DFT results

Experiment gives LiI (Fm-3m) a refractive index of 1.96 (298 K, Eu-activated). r²SCAN, of the electrons alone, at long wavelengths gives LiI in P4/nmm, tetragonal a birefringence of 0.036 and a refractive index of 1.767.
r²SCAN, of the electrons alone, at long wavelengths predicts that Rb₂Mg₃Te₄ in Pm, monoclinic has a birefringence of 0.120 and a refractive index of 2.127.
r²SCAN, of the electrons alone, at long wavelengths predicts that BaSr₂V₂O₈ in R3̄m, rhombohedral has a birefringence of 0.002 and a refractive index of 1.916.
r²SCANh, of the electrons alone, at long wavelengths predicts that ZnBe₄(CN₂)₅ in C2, monoclinic has a birefringence of 0.619 and a refractive index of 1.859.
r²SCANh, of the electrons alone, at long wavelengths predicts that LaAuO₂ in R3̄m, rhombohedral has a birefringence of 0.027 and a refractive index of 2.124.
Experimentally, HfO2 (phase not stated) has a refractive index of 1.95 (infrared). PBE0, of the electrons alone, at long wavelengths gives HfO₂ in C2/m, monoclinic a birefringence of 0.177 and a refractive index of 1.977.
B3LYP, of the electrons alone, at long wavelengths gives Ca₂TiO₄ in I4/mmm, tetragonal a birefringence of 0.007 and a refractive index of 2.072.
r²SCAN+U, of the electrons alone, at long wavelengths gives TaVO₅ in Cc, monoclinic a birefringence of 0.376 and a refractive index of 2.456.
HSEsol, of the electrons alone, at long wavelengths gives In₂AlSb₃ in I4̄m2, tetragonal a birefringence of 0.009 and a refractive index of 3.473.
HSE06, on the structure from r²SCAN+U, of the electrons alone, at long wavelengths gives Na₂NiTiO₄ in Pbcm, orthorhombic a birefringence of 0.337 and a refractive index of 1.956.
r²SCAN, of the electrons alone, at long wavelengths gives SrAc₂O₄ in I4̄2d, tetragonal a birefringence of 0.005 and a refractive index of 2.076.
r²SCAN+U, of the electrons alone, at long wavelengths gives Cu₂MgTiO₄ in C2/m, monoclinic a birefringence of 0.178 and a refractive index of 2.396.
Measurements on Ni2SiO4 (orthorhombic, Pnma) find a refractive index of 1.987 (at 589 nm, middle principal value). HSE06, on the structure from r²SCAN+U, of the electrons alone, at long wavelengths gives γ-Ni₂SiO₄ a birefringence of 0.000 and a refractive index of 1.950.
HSE06, on the structure from r²SCAN+U, of the electrons alone, at long wavelengths gives MnTiGeO5 in P-1 a birefringence of 0.117 and a refractive index of 2.034.
PBE0, of the electrons alone, at long wavelengths predicts that RbSc₂TaO₆ in R3̄, rhombohedral has a birefringence of 0.332 and a refractive index of 1.723.
r²SCANh, of the electrons alone, at long wavelengths gives LiMgTiNbO₆ in R3, rhombohedral a birefringence of 0.304 and a refractive index of 2.026.
r²SCAN, of the electrons alone, at long wavelengths predicts that Ga₂TaNb₃O₁₂ in Cmmm, orthorhombic has a birefringence of 0.897 and a refractive index of 2.701.
r²SCAN, of the electrons alone, at long wavelengths gives TaO₂Br in P4/mmm, tetragonal a birefringence of 0.138 and a refractive index of 2.079.
HSE06, on the structure from r²SCAN+U, of the electrons alone, at long wavelengths gives Na₁₄Cu₇Ti₅Sn₂O₂₈ in C2/m, monoclinic a birefringence of 0.408 and a refractive index of 1.972.
r²SCAN, of the electrons alone, at long wavelengths gives Ac₂Be₂O₅ in C2/c, monoclinic a birefringence of 0.040 and a refractive index of 2.005.
r²SCAN, of the electrons alone, at long wavelengths gives BeGaAsTe in Pna2₁, orthorhombic a birefringence of 0.186 and a refractive index of 3.008.
r²SCAN, of the electrons alone, at long wavelengths gives Al₂TaO₄N in Pnma, orthorhombic a birefringence of 0.291 and a refractive index of 2.055.
HSE06+D3, of the electrons alone, at long wavelengths predicts that PTeI in R3m has a birefringence of 1.476 and a refractive index of 4.191.
r²SCAN, of the electrons alone, at long wavelengths predicts that Al₄B₆O₁₅ in R3, rhombohedral has a birefringence of 0.060 and a refractive index of 1.608.